Formula  Symmetry  System  Functional  Density of electronic states g(E) within roughly 0.2 eV on either side of the Fermi level [states/eV per atom]  Fermi-surface average of v_F [10⁵ m/s]
intermetallic AuSn2  R-3m, #166  applied [11-20]–[0001] shear of +2.25%  LDA+SOC  0.501  8.981